Calculated properties

- (100)-oriented N4RuTiZr2 surface (P21/m, #11), t_film = 10.2 Å: LDA mean density of states in a window of roughly ±0.2 eV centred on E_F 0.331 states/eV per atom
- BaPdGe2 (R-3m): vdW-DF3-opt1 mean density of states in a window of roughly ±0.2 eV centred on E_F 0.362 states/eV per atom, mean magnitude of the group velocity on the Fermi surface 5.567 10⁵ m/s
- (11-20)-oriented GeIrTi surface (P-6m2, #187), t_film = 10.6 Å: HSE06 mean density of states in a window of roughly ±0.2 eV centred on E_F 0.665 states/eV per atom
- InRh3 (Pmmn, #59): PBEsol mean density of states in a window of roughly ±0.2 eV centred on E_F 1.075 states/eV per atom